Computed values

zinc-blende SiGe in F-43m, P on Ge's site next to interstitial O, an ordered alloy, charge +1, atom: O with 1 Si at 1.60 Å and 1 Ge at 1.81 Å, part of the defect
functional: HSE06 ΔSCF on r2SCAN geometries
remark: such values missed their lab check; one k-point can split like atoms by about 0.3 eV
O 1s XPS chemical shift vs. interstitial O (q = 0): 0.48 eV

a-Al₂O₃ slab with 7.2 surface OH per nm², reaction O-H* + BCl3 → O-BCl2* + HCl, 1.11 nm² cell, gas at 10 Pa
functional: transition-state theory on r2SCAN+rVV10
remark: this method missed its lab check on sticking probabilities; a lower path may exist; includes a surface proton's move; one patch of a glass that a learned potential made; other bonds change too; the saddle may be that of another motion; the slab has a lower form; with estimated vibrations
Arrhenius activation energy for reaction from the adsorbed state (250 °C): 0.63 eV
log₁₀ of the Arrhenius prefactor for the surface reaction starting from the adsorbed state, in s⁻¹, at 250 °C: 13.4
log10 of the surface reaction rate constant relative to the adsorbed state, k in s⁻¹, T = 250 °C: 7.3

BaTiO₃ (perovskite, 8 f.u. cell, 2 Hf in place of Ti), one quasi-random cell, stress-free, space group Cm
functional: r2SCAN+rVV10
remark: not checked against measurements
O contribution to the valence band maximum: 0.99
Ti contribution to the conduction band minimum: 0.84
Hf contribution to the conduction band minimum: 0.07
O contribution to the conduction band minimum: 0.07

amorphous indium zinc oxide with an atomic In:Zn ratio of 1:3, O atom (bonded to 4 Zn; 3.11 Å from the defect) at an O vacancy (charge +2; the missing O was bonded to 2 In and 2 Zn; nearest metals In at 1.6 Å, Zn at 2.8 Å, In at 2.8 Å, Zn at 3.2 Å and Zn at 3.2 Å)
functional: r2SCAN
remark: such values missed their lab check; a learned potential made the glass; includes a lasting rearrangement of the glass
¹⁷O C_Q: 3.17 MHz
asymmetry parameter of the nuclear quadrupole interaction: 0.74

one adsorbed Cu atom at a B-type step (triangular microfacet) of Cu(111) with an alternating Cu–Ta step edge
functional: transition-state theory on r2SCAN+rVV10
remark: this method missed its lab check on barriers; the adatom is metastable, as it's lower once it enters or rearranges the surface; the added element's arrangement is assumed
hopping rate per path for step descent at 25 °C: 1.5e+08 s⁻¹
hopping rate per path for step descent at 100 °C: 1e+09 s⁻¹
hopping rate per path for step descent at 250 °C: 9.6e+09 s⁻¹
hopping rate per path for step descent at 400 °C: 3.3e+10 s⁻¹

SiClI₂_ads → SiClI_ads + I_ads on silicon-terminated NiSi₂(111)
functional: r2SCAN+rVV10//rev-vdW-DF2
remark: not checked against measurements
reaction energy relative to isolated adsorbed species, without coadsorbate interactions: -0.04 eV

NiAl in Pm3̄m, vacancy-mediated Ag diffusion, on Al's site, paired with a vacancy of Al
functional: optB86b-vdW on r2SCAN geometries
remark: not checked against measurements
Eb(solute–vacancy), with Eb > 0 for attraction: 0.23 eV

otherwise clean GaN(10-10), reaction Al(CH3)3(g) + NH2* → NH(Al(CH3)2)* + CH4(g) (exchange with a surface group; the two bonds swap partners) at a surface Ga atom, a neighbouring N bears H, 1.32 nm² cell
functional: HSE06-D3(BJ)//r2SCAN+rVV10
remark: not checked against measurements
E_ads before reaction (negative = bound): -2.42 eV
ΔE_rxn from the separated reactants to the separated products: -1.98 eV
pre-desorption reaction energy, from separated reactants to adsorbed products: -2.10 eV
energy needed to release the adsorbed product into the gas phase: 0.12 eV

α-MoSi₂ in I4/mmm
functional: r2SCAN (VASP)
remark: not checked against measurements
Fermi surface area (both spin channels included): 5.16 Å⁻²
average Fermi velocity: 6.41 ×10⁵ m/s
Fermi-level DOS per atom: 0.0683 states/(eV atom)

the gas-phase reaction MoO2Br2 + SiF(OSiH3)3 → MoO2BrF + SiBr(OSiH3)3, second reactant: a molecular model of a fluoride; surface modeled: silica
functional: ωB97M-V//ωB97X-D3(BJ)
κ_Eck at 100 °C for the highest-lying TS: 1
κ_Eck at 200 °C for the highest-lying TS: 1
κ_Eck at 300 °C for the highest-lying TS: 1
κ_Eck at 400 °C for the highest-lying TS: 1

β-Si₃N₄(0001) with surface group densities of 6.0 nm⁻² (OH) and 6.0 nm⁻² (NH), reaction N-H* + Mo(NMe2)4 → N-Mo(NMe2)3* + HNMe2 (Mo(NMe2)4 = tetrakis(dimethylamido)molybdenum), 1.50 nm² cell, gas at 10 Pa
functional: transition-state theory on optB88-vdW//r2SCAN+rVV10
remark: r2SCAN+rVV10 missed its lab check on sticking probabilities; a higher saddle may lie on the way; an unconfirmed saddle; its electronic state is in doubt; the slab has a lower form; with estimated vibrations
log10 of the surface reaction rate constant relative to the adsorbed state, k in s⁻¹, T = 250 °C: -1.8

dried amorphous SiO₂ surface with strained, exposed Si and a free OH density of 1.4 nm⁻², O atom (in CH3O3S; bonded to S, and to Si of the surface) of reacted MeSO3H (split into CH3O3S (on Si) and H (on O)), coverage 0.69 per nm²
functional: r2SCAN ΔSCF on r2SCAN+rVV10 geometries
remark: not checked against measurements; one small patch, and a learned potential made the glass; the surface is metastable, as it has a lower form; other products may be lower
O 1s BE shift (ref. S-bonded O in MeSO3H gas): 0.99 eV
initial-state part of the O 1s shift (relative to O bonded to S in gaseous MeSO3H): 2.08 eV
final-state (screening) part of the O 1s shift (relative to O bonded to S in gaseous MeSO3H): -1.09 eV

am-Ga₂O₃, Ga atom (neighbours O at 1.86, 1.88, 1.91, 1.99 and 2.06 Å; nearest metal Ga at 2.95 Å; 4.65 Å from the defect) at an O vacancy (charge +1; the missing O was bonded to 3 Ga; nearest metals Ga at 1.7 Å, Ga at 2.0 Å, Ga at 2.3 Å, Ga at 3.3 Å and Ga at 3.3 Å)
functional: HSE06 on r2SCAN geometries
remark: not checked against measurements; a learned potential made the glass; this method's Ga and In couplings were 30 to 70% too small in two measured radicals; the isotropic part lacks core polarization; this form is never the stable one in HSE06
isotropic component of the ⁶⁹Ga hyperfine coupling tensor: 55.3 MHz
⁶⁹Ga principal hyperfine coupling (smallest in magnitude): 53.0 MHz
intermediate-magnitude principal value of the ⁶⁹Ga hyperfine tensor: 53.2 MHz
⁶⁹Ga hyperfine principal value (largest in magnitude): 59.6 MHz

formation of the F⁺ fragment ion from gaseous SnH₂F⁺ by neutral loss of SnH₂
functional: ωB97M-V//ωB97X-D3(BJ)
remark: not checked against measurements
0 K dissociation energy: 13.26 eV

Mn substituting for one Ir atom in the outermost plane of stepped Ir(211)
functional: r2SCAN+rVV10 on rescaled rev-vdW-DF2 geometries
remark: the same calculation in rev-vdW-DF2 missed its lab check on pure metals
Mn-for-Ir replacement energy relative to a single Mn atom in vacuum and solid Ir: -4.93 eV
E_segr from a like site at 4.6 Å depth to this site (negative if exothermic): -0.66 eV

clean Mo(110) surface, reaction [S]* + MoO2Cl2 → Cl* + [S]MoO2Cl* at a full inhibitor layer of hexanethiol (bound by HexSH → C6H13* + S* + ½ H2; 2.6 per nm²), 1.54 nm² cell, gas at 10 Pa
functional: transition-state theory on r2SCAN+rVV10
remark: not checked against measurements; from a constrained structure, not a true saddle; with estimated vibrations
log₁₀ of the Arrhenius prefactor for the surface reaction starting from the adsorbed state, in s⁻¹, at 400 °C: 13.2
log10 of the surface reaction rate constant relative to the adsorbed state, k in s⁻¹, T = 400 °C: 9.6

ZnTe in F-43m, perfect 60° dislocation, Burgers vector 1/2⟨110⟩, line along ⟨110⟩, glide plane (111), core structure: glide set, with a 5/7 ring and a single period, dipole array with cores 21 Å apart
functional: dielectric-dependent r2SCAN hybrid on r2SCAN geometries
remark: the same calculation in r2SCAN missed its lab check; the cell has little or no gap, so it may not be converged; depends a little on where the elastic correction puts the line; the structures' cores lie at unlike spacings
core energy relative to the lowest-energy core structure in r2SCAN, average of the Te and Zn cores: 0.079 eV/Å

Sc₂Os₅B₄ in Pbam, r2SCAN structure, axes c < a < b
functional: LAK
ballistic-limit conductance per cross-sectional area, current crossing the (111) plane: 0.112 ×10¹⁵ S/m²

gaseous IrO2F⁺, cation of: fluorodioxoiridium
functional: ωB97M-V//ωB97X-D3(BJ)
spin multiplicity of the lowest electronic state: 2

rhombohedral BaTiO₃, Cu dopant on a Ti site (Cu_Ti)
functional: r2SCAN
Q_Bader(Cu), q = -1: 1.43 e
Q_Bader(Cu), q = -2: 1.24 e
Q_Bader(Cu), q = -3: 0.88 e

rutile GeO₂ in P4₂/mnm, Nb dopant on a Ge site (Nb_Ge), charge +1
functional: r2SCAN
mean Bader charge on 6 O atoms at 2.0 Å from the defect centre: -1.25 e
mean Bader charge on 2 Ge atoms at 2.9 Å from the defect centre: 2.59 e
mean Bader charge on 4 O atoms at 3.3 Å from the defect centre: -1.29 e
mean Bader charge on 3 O atoms at 3.4 Å from the defect centre: -1.29 e

H interstitial in amorphous In-Ga-Zn-O (In:Ga:Zn = 3:1:2), mean over O sites bonded to 2 In + 1 Ga
functional: r2SCAN
remark: a learned potential made the glass; not checked against measurements
relative site energy versus the average O site (q = +1): -0.02 eV

Si dangling bond (backed by two Ge and one Si) with Al in place of the Si near the interface of HfO2/SiO2 on Si0.75Ge0.25(001) strained to Si, 0.6 Å into the Si0.75Ge0.25 from interface 4, the lower (001) face of Si0.75Ge0.25 against SiO2
functional: r2SCAN
remark: one site in one model; shallow levels aren't counted
lowest-energy charge state over the entire Si₀.₇₅Ge₀.₂₅ bandgap: 0.00 e

reaction TiHF⁺(g) → TiH⁺(g) + F(g)
functional: ωB97M-V//ωB97X-D3(BJ)
remark: not checked against measurements
0 K dissociation energy: 5.21 eV